First-principles data

## CoF$_{3}$ (C2/c)
spin-polarised G0W0 from HSE06 results
energy of the lowest unoccupied d state relative to the CBM (G0W0 on HSE06): 0.00 eV